Calculated properties

Task: estimate the rev-vdW-DF2 result for O-precovered Ru(0001) (11.8 O per nm²) with adsorbed NH2 (simulation cell of 1.02 nm² in the surface plane).
Answer: minimum bond length from adsorbed-species nitrogen to surface ruthenium 2.07 Å and longest N-H bond length in the adsorbate 1.03 Å